Computed values

LuLaTe6 (space group #38) (uniaxial [100] strain of +2.4%, laterally clamped) was studied in vdW-DF-C09, where its calculated band gap equals 0.00 eV.
Within revTPSS, MgTiO3 (space group C2/m) (+3% biaxial strain in the (001) plane) is found to have a calculated band gap of 2.82 eV. As measured, unstrained MgTiO3 (geikielite, R-3) has a band gap of 3.7 eV.
NiAg (space group #166) (+3% biaxial strain parallel to (11-20), zero out-of-plane strain) was studied in DFT-r2SCAN, where its calculated band gap equals 0.00 eV.
Within HSE06@PBE, yttrium orthoaluminate (space group #148) (P = 2 GPa) is found to have a calculated band gap of 6.67 eV.